r2SCAN+rVV10 with HSE06 band edges + a hydrogenic model with r2SCAN's band mass gives the P_i defect in rhombohedral Sb2Te3 in R-3m (remark: an unsure finite-size correction; a lower state may be missing; spin-orbit coupling matters here, and is left out; this method missed its lab check) an E(0/-) - E_VBM of 0.00 eV and an E_CBM - E(0/-) of 0.43 eV. DD-RSH-CAM gives the Ag_Hf defect in monoclinic HfO2 in P2_1/c (remark: less sure for a partly filled d or f shell) an E(2-/3-) - E_VBM of 3.45 eV and an E_CBM - E(2-/3-) of 3.33 eV. DD-r2SCAN gives Ta on Al's site in wurtzite AlN in P63mc (in its lowest form at each charge) (remark: not checked against measurements) an E(+/0) - E_VBM of 4.52 eV, a pressure coefficient of ε(+1/0) − EV of 6 meV/GPa and a pressure dependence of the (+1/0) level depth below EC, d(EC − ET)/dP of 38 meV/GPa. DD-r2SCAN gives the Os_C defect in diamond (C) (most stable geometry for each charge state) an E(+/0) - E_VBM of 0.52 eV, a pressure coefficient of ε(+1/0) − EV of 0 meV/GPa and a pressure dependence of the (+1/0) level depth below EC, d(EC − ET)/dP of 6 meV/GPa. r2SCAN+rVV10 + SOC gives S-site Pd in free-standing 1T-SnS2 single layer (remark: the same atoms are lower as another defect; such values missed their lab check) an E(2+/+) - E_VBM of -0.08 eV, an E_CBM - E(2+/+) of 2.04 eV and a Fermi-level position of the +2/+1 charge-state transition, with the vacuum level as zero of -7.19 eV. DD-r2SCAN gives the Re_Si defect in beta-Si3N4 (spin state with total moment 2 μB for defect charge -5 and 1 μB for defect charge -6) (remark: an unsure charge correction) an E(5-/6-) - E_VBM of 6.21 eV and an E_CBM - E(5-/6-) of 0.74 eV. r2SCAN+rVV10 + SOC gives Ni_Se point defect in suspended monolayer InSe (remark: the same atoms are lower as another defect; such values missed their lab check) an E(+/0) - E_VBM of -0.07 eV, an E_CBM - E(+/0) of 2.12 eV, a Fermi-level position of the +1/0 charge-state transition, with the vacuum level as zero of -6.31 eV, an E(0/-) - E_VBM of 2.02 eV, an E_CBM - E(0/-) of 0.03 eV and a Fermi-level position of the 0/-1 charge-state transition, with the vacuum level as zero of -4.22 eV. DD-RSH-CAM gives the F_C defect in 4H-SiC (Wyckoff 2b site, 4-fold coordinated by Si, mean neighbour distance 1.88 Å) (remark: a charge may not be stable) an E(3+/2+) - E_VBM of 1.26 eV, an E_CBM - E(3+/2+) of 2.07 eV, an E(2+/+) - E_VBM of 1.27 eV and an E_CBM - E(2+/+) of 2.07 eV.